* low-density a-InGaZnO₄ (ρ = 5.53 g/cm³), nearest metal to an H on metal at interstitial H (charge -1): LAK ΔSCF on r2SCAN geometries (remark: not checked against measurements; a learned potential made the glass; most sites include a lasting rearrangement of the glass; most sites probably have a lower form) 1σ of the Ga 2p CLS (N = 8 sites with Ga as that atom) 0.21 eV
* regular Si-Ge bond near the interface of SiO2 on Ge(001), 0.2 Å into the amorphous SiO2 from interface 2, total charge 0, reaction: Si-Ge + HF → Si-F + H-Ge: HSE06 (remark: one path at one site in one model; an end point may not be fully relaxed; not checked against measurements) ΔE_FS vs. neutral site + HF(g) -0.35 eV
* H-covered Ge(111), reaction SnCl2(g) + H* → SnHCl2* (insertion in a surface bond) at a surface Ge atom, 1.25 nm² cell: HSE06-D3(BJ)//r2SCAN+rVV10 (remark: not checked against measurements) adsorption energy before reaction, E(adsorbed) − E(separated) -0.72 eV, product energy referenced to the separated reactants -0.89 eV
* clean (1̄11) facet of m-HfO₂, band of the symmetric N-C stretch of CH3 bonded to N (the lower in wavenumber of 2 such; one mode per cell) at the reacting site after the step SiMe2(NMe2)2 → SiMe2(NMe2)* + NMe2*, 1.3 nm² cell: PBEsol (remark: not checked against measurements; the product may have lower forms) out-of-plane IR intensity per cell 110 km/mol
* Ir(111) + 1/4 ML O (fcc hollows, 2×2), band of the skeletal bend at CH bonded to two C and Ru (mixed with the antisymmetric Ru-C stretch of CH bonded to two C and Ru; skeletal bend at C bonded to two C, Ir and Ru; the lower in wavenumber of 2 such; 4 modes per cell) at the reacting site after the step RuCp2 → C10H9Ru* + H* (RuCp2 dissociates at a C-H bond of a ring), 1.0 nm² cell: PBEsol (remark: not checked against measurements; the product may have lower forms) out-of-plane IR intensity per cell 2.2 km/mol
* the aqueous conversion of [Hf(C2O4)2(OH)(H2O)2]⁻ (pentagonal bipyramidal, singlet, ligand bound by 4 carboxyl O) to [Hf(C2O4)2(OH)(H2O)3]⁻ (dodecahedral, singlet, ligand bound by 4 carboxyl O), balanced by liquid water; ligand, in any protonation state: oxalate: r2SCAN-D4/SMD//B3LYP-D4 with no outer waters (remark: not checked against measurements) standard Gibbs energy difference (products − reactants) at 25 °C 22.0 kJ/mol
* amorphous InGaZnO_x (In/Ga/Zn molar ratio 2/3/1), O atom (bonded to 3 In and 1 Zn; 2.94 Å from the defect) at an O vacancy (charge +2; the missing O was bonded to 2 In, 1 Ga and 1 Zn; nearest metals In at 2.0 Å, Zn at 2.0 Å, In at 2.4 Å, Ga at 2.6 Å and Ga at 3.6 Å): r2SCAN (remark: not checked against measurements; a learned potential made the glass; without the cell's charged background, about 0.2 eV higher per unit of positive charge; with the core hole its sign may differ) initial-state O 1s core-level binding energy shift relative to the O average in the defect-free film 0.47 eV, initial-state ΔBE(O 1s) vs. the same atom without the defect 0.14 eV
* amorphous InGaZnO_x (In/Ga/Zn molar ratio 3/2/1), O atom (of those within 4 Å) whose 1s level changes most at interstitial H (charge -1): LAK ΔSCF on r2SCAN geometries (remark: not checked against measurements; a learned potential made the glass; without the cell's charged background, about 0.2 eV higher per unit of positive charge; some sites aren't minima in HSE06; some sites include a lasting rearrangement of the glass; most sites probably have a lower form) mean shift in O 1s core-electron binding energy (ΔCEBE) across 32 sites, measured from the oxygen average in the defect-free film -0.24 eV, O 1s BE shift vs. the defect-free film's O mean (lowest of 32 sites) -0.88 eV, highest O 1s core-level shift among 32 sites, relative to the mean O 1s binding energy of the defect-free film 0.77 eV, chemical shift of the O 1s binding energy with respect to its average in the defect-free film, averaged over the 7 O atoms bound to 2 In and 1 Ga -0.22 eV, chemical shift of the O 1s binding energy with respect to its average in the defect-free film, averaged over the 5 O atoms bound to 2 In and 2 Ga -0.03 eV, chemical shift of the O 1s binding energy with respect to its average in the defect-free film, averaged over the 6 O atoms bound to 3 In and 1 Zn -0.45 eV
* fluorinated β-Ga₂O₃(010), θ(F) = 11.6 nm⁻², ligand transfer F* + CH3COCl → Cl* + CH3COF, which hands Cl to a top Ga atom (originally bonded to 3 F and 2 O), 1.37 nm² cell: r2SCAN+rVV10 (remark: not checked against measurements; the surface is metastable, as it has a lower form) E_ads of the reactant prior to reaction (more negative = stronger binding) -1.20 eV
* clean Ta(110), surface Ta atom (bonded to 10 Ta, and to 2 O of the adsorbate; 0.1 Å above the adsorbate-free surface's top heavy atom; one of 2 alike) beside reacted O3 (split into 3 × O (on Ta)), coverage 0.81 per nm²: PBEsol ΔSCF on r2SCAN+rVV10 geometries (remark: other products may be lower) Ta 4f7/2 binding energy (referenced to the Fermi level, calibrated to one measured line) 22.50 eV, ΔE_B(Ta 4f7/2) relative to the substrate line 0.93 eV
* Si(100)-(2×1), with one H on each dimer atom, band of the N-C stretch of CH2 bonded to C and N (mixed with the rock of CH3 bonded to C; the higher in wavenumber of 2 such; one mode per cell) at the reacting site after the step Si-H* + Hf(NEt2)4 → Si-Hf(NEt2)3* + HNEt2, 1.2 nm² cell: rev-vdW-DF2 (remark: not checked against measurements; the product may have lower forms) out-of-plane IR intensity per cell 0.1 km/mol
* oxygen interstitial (O_i) in the vicinity of the bixbyite In₂O₃(001)–amorphous Al₂O₃ interface, 2.7 Å into the amorphous Al2O3 from interface 2, bonded to 1 Al + 1 In + 1 O at charge +2, bonded to 2 Al + 2 In at charge -2: r2SCAN (remark: one site in one model; a metastable level in HSE06; the glass itself may hold the carrier; not converged with the cell's size; its depth differs with its charge; the same calculation in HSE06 missed its lab check) thermodynamic charge transition level ε(+2/+1) above the valence-band maximum of bixbyite In₂O₃ 0.60 eV
* a-In-Zn-O (cation ratio In:Zn = 2:1), O atom (bonded to 3 In and 1 Zn at 2.04 to 2.28 Å) (the higher in coupling of 2 such), defect-free, quenched sample 7: r2SCAN (remark: such values missed their lab check; a learned potential made the glass) ¹⁷O C_Q 2.62 MHz, EFG tensor asymmetry 0.33
* aqueous Si–Si bond cleavage in SiH₂(OH)-SiH₃ (a cluster model of silicon) by H2O with the assistance of NH₃, 3 further explicit waters, etchant at 1 mol/L, associative path: DLPNO-CCSD(T)/CBS//B3LYP-D4 plus ωB97M-V/SMD solvation (remark: this method missed its lab check) ΔG(separated reactants → product complex) at 25 °C -77.5 kJ/mol
* wurtzite BeO (space group P63mc), Ga migration by the interstitial mechanism, path: the lowest for long-range travel within one plane, charge +1: PBEsol (remark: a rival form or path lies close; not checked against measurements) lowest eigenvalue of the saddle-point elastic dipole tensor relative to the orientation-averaged ground state (positive for lattice expansion) -2.4 eV, second-largest eigenvalue of the migration dipole tensor P_sad − ⟨P_gs⟩, ground state averaged over its orientations, positive sign for dilation 3.4 eV, max. principal value of the migration dipole tensor, transition state minus orientational average of the ground state (> 0 for expansion) 10.0 eV
* clean (101̄0) surface of AlN, surface Al atom (bonded to 3 N, and to N of the adsorbate; 0.1 Å above the adsorbate-free surface's top heavy atom; Al-N 1.81 to 1.93 Å, Al-adsorbate N 1.93 Å) beside reacted Sn(NMe2)4 (split into C4H12N2Sn (on Al and N), C2H6N (on Al and N) and C2H6N (on Al)), coverage 0.59 per nm²: HSE06 ΔSCF on r2SCAN+rVV10 geometries (remark: its lab check passed, but had no case like this; its calibration, in a metal, may not carry over; other products may be lower) Al 2p3/2 binding energy (referenced to the vacuum level of the adsorbate-free surface, calibrated to one measured line) 77.14 eV